Calculated properties

orthorhombic TiFeAl (Cmcm) | DFT-r2SCAN | second-order elastic constant C22 140 GPa
EuSe (Pm-3m) | r2SCAN+U | magnetic Curie temperature 19 K | magnetic transition temperature (MFA) 36 K | Weiss temperature θ_W 36 K | magnon bandwidth W 5.2 meV | spin stiffness D 2.0 meV Å² | exchange stiffness 0.11 pJ/m [lab value: EuSe (NaCl type, Fm-3m): Curie-Weiss temperature = 9 K; EuSe (phase not stated): Curie temperature = 2.8 K (ferromagnetic phase; also antiferromagnetic order with Neel temperature 4.6 K)]
rhombohedral Ca2Ir3Ge (R-3m), Mössbauer hyperfine parameters of 193Ir | DFT-r2SCAN | Ir quadrupole splitting -3.53 mm/s | V_zz(Ir) -22.8 ×10²¹ V/m² | electric field gradient asymmetry η at the iridium nucleus 0.12
monoclinic CrTiSe4 (P2/m) | r2SCAN + SOC | μ_orb of Cr (spins ∥ b) -0.002 μ_B | μ_orb of Ti (spins ∥ b) 0.003 μ_B | Cr orbital magnetic moment (spin quantization axis along [1 0 0.87]) -0.003 μ_B | Ti orbital magnetic moment (spin quantization axis along [1 0 0.87]) 0.002 μ_B
monoclinic BaZn2(PO4)2 (P21/c), Ba interstitial, in the growth that favours it most | r2SCAN with HSE06 band edges (remark: further charges may be stable) | ΔE_f(q = +1) with the Fermi energy at the VBM -0.85 eV
tetragonal TaO2 (I41/a) | HSE06 + SOC | S (undoped, 600 K) -678 μV/K
BaSr4In (P4/mmm) | DFT-r2SCAN | modulus of the indium nuclear quadrupole coupling e²Qq/h 116 MHz | highest In NQR frequency 19.3 MHz
trigonal CsPbErCl6 (P312) | DFT-HSE06 (remark: 4f levels left out) | calculated band gap including spin-orbit coupling 4.62 eV | calculated min. direct gap (incl. SOC) 4.64 eV
Bi4SnS7 (P-3m1) | r2SCAN + SOC (remark: The undoped crystal's own electrons and holes change the coefficient by 10 μV/K or more up to 10¹⁸ per cm³ at 300 K, up to 10²⁰ at 600 K and up to 10²⁰ at 900 K, and the second set's often at heavier doping and lower temperature too. Those values, of which some even have their sign reversed, hang on the gap, and on giving electrons and holes the same relaxation time. r2SCAN usually makes a gap too narrow. HSE06 gives these bands a gap of 0.50 eV) | undoped thermopower at room temperature with ∇T along c 371 μV/K | undoped thermopower at 600 K with ∇T along c 340 μV/K
triclinic Ba3Mn3N5 (P-1) | DFT-r2SCAN | T_N 289 K | velocity of the slowest spin waves 15 km s⁻¹
β-V2O5 (P21/m), N dopant on an O site, site 2e at 0.44 0.25 0.32 | r2SCAN+rVV10 with HSE06 band edges | ZPL (e⁻ capture at q = 0) 1.45 eV | reorganisation energy λ for electron capture by a centre of charge 0 0.78 eV | mean phonon energy ħω for electron capture at q = 0 74 meV | HR factor S, lower limit (e⁻ capture, charge state 0) 10.5 | classical activation energy for non-radiative electron capture by a centre of charge 0 0.15 eV | vertical emission energy for radiative electron capture by the 0 state 0.67 eV
orthorhombic ordered Sc0.5Al0.5N (Pmc21), O dopant on a N site, site 2b at 0.5 0.36 0.1, in the growth that favours it most | r2SCAN with HSE06 band edges | ΔE_f(q = 0) with the Fermi energy at the VBM 1.07 eV
hexagonal Zr4AuGaN2 (P-6m2) | DFT-r2SCAN | V_zz(Au) -51.5 ×10²¹ V/m² | electric field gradient asymmetry η at the gold nucleus 0.00 | modulus of the gold nuclear quadrupole coupling e²Qq/h 682 MHz | highest Au NQR frequency 341 MHz
film of Pd2Si(10-10) on K2O(110) | r2SCAN+rVV10 (remark: this method failed a lab check: work of separation) | work of interfacial separation 1.17 J/m^2
PdSi on β-Ga2O3(100) | r2SCAN with HSE06 band edges (remark: this method failed its lab check) | n-type Schottky barrier height 0.00 eV
orthorhombic NaAuSn (Pnma) | DFT-r2SCAN | V_zz(Au) 18.5 ×10²¹ V/m² | electric field gradient asymmetry η at the gold nucleus 0.19